Simulation summary

Mo(110) with one Mo atom 2.1 Å below the surface replaced by B by rev-vdW-DF2 (remark: this method missed its lab check on pure metals) → ΔE for host + BH3(g) → host with B in place of one Mo + 3/2 H2(g) + Mo(s) 0.69 eV, energy of segregation from the corresponding site 4.4 Å deep to this site (negative if favorable) -0.09 eV
B in place of one Rh atom in the top plane of the stepped Rh(211) surface, B relaxes off the site by RPBE on rescaled rev-vdW-DF2 geometries (remark: the same calculation in rev-vdW-DF2 missed its lab check on pure metals) → ΔE for host + BH3(g) → host with B in place of one Rh + 3/2 H2(g) + Rh(s) -1.43 eV, energy of segregation from the corresponding site 4.5 Å deep to this site (negative if favorable) -1.66 eV
P substituting for one Si atom in the top layer of the Ni/Si-terminated NiSi(010) surface, b < a < c setting by rev-vdW-DF2 (remark: this method missed its lab check on pure metals; run without spin, though it may be magnetic) → ΔE for host + PH3(g) → host with P in place of one Si + 3/2 H2(g) + Si(s) -0.72 eV, energy of segregation from the corresponding site 5.0 Å deep to this site (negative if favorable) -0.53 eV
Cu(110) with one Cu atom 1.2 Å below the surface replaced by Ga by BEEF-vdW on rescaled rev-vdW-DF2 geometries (remark: the same calculation in rev-vdW-DF2 missed its lab check on pure metals) → ΔE for host + GaH3(g) → host with Ga in place of one Cu + 3/2 H2(g) + Cu(s) -1.78 eV, energy of segregation from the corresponding site 3.7 Å deep to this site (negative if favorable) -0.11 eV
N_Mo defect 1.1 Å beneath the Si-terminated surface of tetragonal MoSi2(112), relaxed N position: off-site by r2SCAN+rVV10 on rescaled rev-vdW-DF2 geometries (remark: the same calculation in rev-vdW-DF2 missed its lab check on pure metals) → ΔE for host + NH3(g) → host with N in place of one Mo + 3/2 H2(g) + Mo(s) 3.22 eV, energy of segregation from the corresponding site 5.0 Å deep to this site (negative if favorable) -2.09 eV
Ru(10-11) with one Ru atom 2.3 Å below the surface replaced by O, relaxed O position: off-site by BEEF-vdW on rescaled rev-vdW-DF2 geometries (remark: the same calculation in rev-vdW-DF2 missed its lab check on pure metals; metastable, as the impurity lies over 1 eV lower away from the site) → substitutional formation energy E_f (μ_O from gaseous H2O minus H2, μ_Ru from bulk solid Ru) 3.90 eV, energy of segregation from the corresponding site 4.4 Å deep to this site (negative if favorable) 0.04 eV
Ge placed in a single Ti vacancy 1.3 Å below the γ-TiAl(110) surface with Al termination, indices given with respect to the four-atom unit cell by rev-vdW-DF2 (remark: this method missed its lab check on pure metals) → E_f(Ge_Ti) with respect to solid Ge and Ti -0.24 eV, energy of segregation from the corresponding site 4.2 Å deep to this site (negative if favorable) -0.35 eV
Si in place of one Ti atom 2.8 Å below the Si/Ti-terminated C54-TiSi2(131) surface, indexed with a < b < c, Si off-site after relaxation by BEEF-vdW on rescaled rev-vdW-DF2 geometries (remark: the same calculation in rev-vdW-DF2 missed its lab check on pure metals; metastable, as a structure with a displaced host atom lies lower) → E_f(Si_Ti) with respect to solid Si and Ti 3.74 eV, energy of segregation from the corresponding site 4.6 Å deep to this site (negative if favorable) -0.11 eV
Ir(100) with one Ir atom 1.8 Å below the surface replaced by W by BEEF-vdW on rescaled rev-vdW-DF2 geometries (remark: the same calculation in rev-vdW-DF2 missed its lab check on pure metals; the real surface reconstructs, unlike this one) → E_f(W_Ir) with respect to solid W and Ir -1.41 eV, energy of segregation from the corresponding site 3.8 Å deep to this site (negative if favorable) -0.50 eV
single Ga_Al defect in the first atomic layer of RhAl(110) (Al/Rh termination) by RPBE on rescaled rev-vdW-DF2 geometries (remark: the same calculation in rev-vdW-DF2 missed its lab check on pure metals) → ΔE for host + GaH3(g) → host with Ga in place of one Al + 3/2 H2(g) + Al(s) -0.89 eV, energy of segregation from the corresponding site 4.3 Å deep to this site (negative if favorable) -0.59 eV
As in place of one Si atom 6.1 Å below the Si-terminated CoSi2(111) surface by RPBE on rescaled rev-vdW-DF2 geometries (remark: the same calculation in rev-vdW-DF2 missed its lab check on pure metals; the thin clean slab is slightly more stable with its upper planes slid) → ΔE for host + AsH3(g) → host with As in place of one Si + 3/2 H2(g) + Si(s) 0.44 eV
single P-for-Cu substitution 1.0 Å under the terminating Al plane of θ-CuAl2(001), relaxed P position: off-site by rev-vdW-DF2 (remark: this method missed its lab check on pure metals) → ΔE for host + PH3(g) → host with P in place of one Cu + 3/2 H2(g) + Cu(s) -0.56 eV, energy of segregation from the corresponding site 3.5 Å deep to this site (negative if favorable) -1.34 eV
P_Ti in Ti5Si3(0001) (Si/Ti-terminated, site depth 5.1 Å), relaxed P position: off-site by BEEF-vdW on rescaled rev-vdW-DF2 geometries (remark: the same calculation in rev-vdW-DF2 missed its lab check on pure metals) → ΔE for host + PH3(g) → host with P in place of one Ti + 3/2 H2(g) + Ti(s) 1.15 eV
single Hf_Al defect in the first atomic layer of CoAl(110) (Al/Co termination) by BEEF-vdW on rescaled rev-vdW-DF2 geometries (remark: the same calculation in rev-vdW-DF2 missed its lab check on pure metals) → E_f(Hf_Al) with respect to solid Hf and Al -0.02 eV, energy of segregation from the corresponding site 4.1 Å deep to this site (negative if favorable) -0.63 eV
W(100) with one W atom 3.1 Å below the surface replaced by Ti by rev-vdW-DF2 (remark: this method missed its lab check on pure metals) → E_f(Ti_W) with respect to solid Ti and W -0.76 eV, energy of segregation from the corresponding site 4.6 Å deep to this site (negative if favorable) -0.29 eV
Cu_Nb defect 4.1 Å beneath the Si-terminated (10-12) surface of NbSi2 by rev-vdW-DF2 (remark: this method missed its lab check on pure metals) → E_f(Cu_Nb) with respect to solid Cu and Nb 3.32 eV
Al/Sc-terminated Al3Sc(111) with one Al atom 4.9 Å below the surface replaced by Mo by RPBE on rescaled rev-vdW-DF2 geometries (remark: the same calculation in rev-vdW-DF2 missed its lab check on pure metals) → E_f(Mo_Al) with respect to solid Mo and Al 0.97 eV